First-principles data

formula; space group; system; method; result
tolbachite (CuCl2); C2/m; -; DFT-PBEsol; "width W of the frontier d bands 0.80 eV; strongest hopping in the frontier d bands 0.117 eV; dimensions in which the strong hoppings join the ions 2; spread of the frontier d orbitals' levels 0.00 eV"
MoF3; P63/mcm; bands: r2scan; DFT (r2SCAN); "width W of the frontier d bands 1.66 eV; strongest hopping in the frontier d bands 0.388 eV; spread of the frontier d orbitals' levels 0.06 eV"